DFT results

formula  symmetry  functional  result
Co6Ni8Pt  R-3  DFT (r2SCAN)  nearest-neighbour bond length d(Co–Ni) 2.45 Å; nearest-neighbour bond length d(Ni–Pt) 2.49 Å
MnGeOS  P4/nmm  DFT (r2SCAN)  magnetic moment 0.00 μB/atom
B2 HoMg  -  DFT (r2SCAN)  bulk elastic modulus 45 GPa
AgAuBi  P4/nmm  DFT (r2SCAN)  silver 4d density of states at the Fermi energy per eV per silver atom 0.056; gold 5d density of states at the Fermi energy per eV per gold atom 0.097; bismuth 6s density of states at the Fermi energy per eV per bismuth atom 0.022; bismuth 6p density of states at the Fermi energy per eV per bismuth atom 0.68
Ba2AlGe3  Pmm2  DFT (r2SCAN)  optical reflectivity R at 450 nm 40 %; optical reflectivity R at 550 nm 41 %; optical reflectivity R at 633 nm 35 %; optical reflectivity R at 650 nm 34 %
BaZn3F9  P6/mmm  DFT (r2SCAN)  spectral extent of optical hyperbolicity 0.24 eV; avg. Im ε_inter for λ from 800 to 2500 nm 1.0
Ba4Sr3Zn  P4/mmm  DFT (r2SCAN)  Ba 5p orbital occupancy per atom 6.0; barycentre of the filled part of the Ba 5p band referenced to the Fermi energy -14.56 eV; Zn 3d orbital occupancy per atom 10; barycentre of the filled part of the Zn 3d band referenced to the Fermi energy -7.13 eV
RuIrPdPt  P4mm  DFT (r2SCAN)  N(E_F) with SOC 0.89 per eV per atom